- Ti3MnFe4 in P4/mmm: r2SCAN meta-GGA mean interband ε2 from 800 to 2500 nm 38
- Sc5Sn3S in P63/mcm: r2SCAN meta-GGA mean interband ε2 from 800 to 2500 nm 26
- Lu3Ir3Ga8 in Immm: r2SCAN meta-GGA mean interband ε2 from 800 to 2500 nm 32
- tetragonal SrMgAgSn$_2$ in I$\bar{4}$m2: r2SCAN meta-GGA mean interband ε2 from 800 to 2500 nm 11